DFT results

crystal & symmetry & system & method & remark & result \\
\hline
tetragonal Sr4PbTeSe4 & I4/m & - & PBEsol & without LO-TO splitting & maximum zone-center phonon frequency (no LO-TO splitting) 151 1/cm \\
RbNaZnS2 & C2/c & - & r2SCAN+D3(BJ)-ATM & doubtful: it includes the strain energy of another functional's geometry & E_form -1.27 eV/atom \\
CaMg2Pt2 & I4/mmm & on the lattice of CaMg2Au2 & PBEsol & - & room-temperature resistivity 8.8 uOhm cm \\
orthorhombic Cs2SbF5 & Cmcm & - & r2SCAN+SOC & doubtful: it includes the strain energy of another functional's geometry & E_form -2.84 eV/atom \\
cubic lithium antimonide (Li3Sb) & Fm-3m & (001)-plane biaxial strain: +2% & r2SCAN & - & elastic strain energy 2.194 meV/atom; mean biaxial stress (tension positive) 0.914 GPa \\
rhombohedral CoZnSn2O6 & R3 & - & MACE-MPA-0 (machine-learned potential) & - & lowest ω_opt(Γ) (< 0 if imaginary) 110.4 1/cm \\
FeSi-type ruthenium monosilicide & - & - & PBEsol & - & atomic volume 12.9 Å3/atom \\
C15 TiCo2 & Fd-3m & [001], [110] shear strain component = +5.4% & r2SCAN+rVV10 & - & average DOS within approximately ±0.2 eV of the Fermi level 1.341 states/eV per atom \\
Zn4VPN6 & Cm & - & MACE-MPA-0 (machine-learned potential) & - & shear modulus (VRH average) 70.31 GPa; Young's modulus E in the Hill approximation 181.6 GPa; νH 0.292; longitudinal acoustic velocity (polycrystalline average) 6.792 km/s; S-wave velocity of the polycrystalline material 3.684 km/s; Debye temperature from elastic wave velocities 543.5 K \\
Sn3PbSi2 & Imm2 & - & HISS & - & atomic volume 29.8 Å3/atom \\
monoclinic ordered Cd0.5Hg0.5Se & Cm & - & HSE06 & - & atomic volume 29.3 Å3/atom \\
monoclinic Zr2Fe2Al & C2/m & - & HSE06 & - & average DOS within approximately ±0.4 eV of the Fermi level 0.413 states/eV per atom \\